Simulation summary

Crystal; System; Functional; Remark; Result
GaAlAs2 (P-4m2) with Cd on 12.5% of the Al sites (1.4×10²¹ cm⁻³); ordered alloy, periodic array of neutral dopants, at the undoped r2SCAN lattice, no spin-orbit coupling; HSE06 on r2SCAN geometries; not checked against measurements; "p/N_A 1; calculated E_C − E_V of the undoped host 1.824 eV"
cubic yttrium oxide; Ni dopant on an Y site, on the Y site with 6 O neighbours at a mean 2.28 Å, net spin 2 μB at charge -1 and 1 μB at charge -2, in a metastable form at charge -2; DD-r2SCAN; "the host also self-traps holes; such values missed their lab check"; vertical luminescence energy for valence-band hole capture, initial defect charge -2 3.90 eV
MoSi2 (molybdenum disilicide); (3 3 -2) face, C11b structure, unreconstructed, vicinal to (110), second lowest-energy edge termination in PBEsol at midway chemical potentials, whose least coordinated atom is Si with 5 neighbours, stoichiometric; r2SCAN+rVV10 on rescaled PBEsol geometries; not checked against measurements; surface energy σ 2.73 J m-2
CdTe (cadmium telluride); Cu dopant on a Cd site, net spin 1 μB at charge 0 and 0 μB at charge -1; HSE06; such energies were too low in their lab check; "vertical optical emission energy, conduction band to defect, charge 0 before capture 1.17 eV; vertical optical ionization energy, hole to the valence band, initial charge state 0 0.34 eV"
a (001) superlattice of perovskite SrTiO3 and SrHfO3; 3 and 1 cation planes in turn, stress-free, space group Pc; HSE06 on r2SCAN+rVV10 geometries; "not checked against measurements; its symmetry isn't settled"; calculated electronic band gap 3.74 eV
rutile TiO2 with 1 V for Ti and 1 N for O in 16 formula units; lowest arrangement found, stress-free, space group Cm, the ideal rutile cell's axes a ≤ b; LDA; "not checked against measurements; the cell is polar, so this may be a frozen ferroelectric's response; undoped rutile TiO2 comes out much too soft; includes local shifts around the defects"; formal-charge ionic polarization 11.5 μC cm⁻²
the aqueous conversion of [Au(C2HO4)(H2O)3]²⁺ (square planar, singlet, ligand bound by 1 carboxyl O, protonated at carboxyl O) to [Au(C2H2O4)(OH)(H2O)2]²⁺ (square planar, singlet, ligand bound by 1 carboxyl O, protonated at carboxyl O ×2); "balanced by liquid water; ligand, in any protonation state: oxalate"; r2SCAN-D4/SMD//B3LYP-D4 with no outer waters; not checked against measurements; standard-state Gibbs free energy change (25 °C) 9.1 kJ/mol
layered hexagonal (held flat) AlN with Mg on 16.7% of the cation sites and Si on 16.7% of the cation sites; clamped to the wurtzite phase's (0001) plane at -3% biaxial strain, one quasi-random Al32Mg8Si8N48 cell; LDA; not checked against measurements; "a 3.007 Å; cell length c 4.752 Å"